bare C54-TiSi2(001), reaction Hf(NMe2)4 → C8H23HfN4* + H* (by C-H scission; Hf(NMe2)4 = tetrakis(dimethylamido)hafnium), 1.57 nm² cell, gas at 10 Pa / transition-state theory on optB88-vdW//r2SCAN+rVV10 (remark: r2SCAN+rVV10 missed its lab check on sticking probabilities; assumes that the H is carried off; the slab has a lower form) / log10 of the site-normalised net rate (s⁻¹) at 150 °C, parallel reactions not considered: 2.3 / log10 of the site-normalised net rate (s⁻¹) at 250 °C, parallel reactions not considered: 3.9